DFT results

ωB97M-V//r²SCAN+rVV10 predicts that ZrCl4 adsorbed on Si(100)-(2×1), with one F on each dimer atom (coverage 0.85 per nm², reacted: split into ZrFCl3 (with F from the surface, on F) and Cl (on Si), 1 Zr-Cl bond opened) (remark: not checked against measurements; other products may be lower) has a reactive chemisorption energy, gas-phase reference (negative = exothermic) of -0.99 eV.
r²SCAN+rVV10 predicts that WF6 adsorbed on α-cristobalite SiO2(101) with 4.9 Si-CH3 per nm² (coverage 0.61 per nm², reacted: split into WCH3F5 (with CH3 from the surface, unbound) and F (on Si), 1 W-F bond opened) (remark: not checked against measurements; other products may be lower) has a reactive chemisorption energy, gas-phase reference (negative = exothermic) of -0.37 eV.